wurtzite Al0.75Sc0.25N in which Hf replaces 4.17% of the cations and C replaces 4.17% of the anions, zero external stress, random alloy modelled by one Al34Sc12Hf2C2N46 SQS by GGA-PBEsol => longitudinal sound velocity v_33^D 8.27 km/s
reaction Al(CH3CH(CH2)CH3)(CH3)* → Al(CH3CH(CH2)CH3)* + CH3* on Al-terminated γ-TiAl(110) by harmonic transition-state theory on rev-vdW-DF2 (remark: this method missed its lab check on barriers) => log₁₀ of the forward rate constant k_f (s⁻¹) at 200 °C 11.7, log₁₀ of the forward rate constant k_f (s⁻¹) at 300 °C 11.9, log₁₀ of the forward rate constant k_f (s⁻¹) at 400 °C 12.0, log10(k_rev/s⁻¹) at 300 °C, per site at unit coverages 10.5
the B20 CoSi(001) / 4 atomic planes of rock-salt TiN(001) / B20 CoSi(001) junction, listed from the bottom up, matched at 1:2:1 surface cells, strained by up to 2.4%, each crystal's close-packed rows turned from the last one's by 23° then 23° by LDA + Landauer transport (remark: the same calculation in r2SCAN missed its lab check on sharp joins of pure metals; an idealized interface; sensitive to the cell, as the crystal has few channels; its magnetic state is unsure) => Sharvin-corrected specific resistance 220 fΩ m², average electron reflection coefficient 94.2 %, conductance per area from the Landauer formula 0.004278 ×10¹⁵ S/m²
atomic I adsorbed on Mo/Si-terminated tetragonal MoSi2(110) by optB88-vdW//rev-vdW-DF2 (remark: the same calculation in rev-vdW-DF2 missed its lab check on binding energies) => harmonic-oscillator adsorption free energy at 10 Pa, 200 °C -1.91 eV, harmonic-oscillator adsorption free energy at 10 Pa, 300 °C -1.71 eV, harmonic-oscillator adsorption free energy at 10 Pa, 400 °C -1.51 eV